Calculated properties

When tetragonal ordered Sc2HfAl0.5In0.5C (I4/mmm, tetragonal) is calculated with LDA (remark: doubtful: it includes the strain energy of another functional's geometry), the energy relative to the composition-weighted average of Sc2HfInC and Sc2HfAlC in their P4/mmm forms is 0.496 meV atom⁻¹.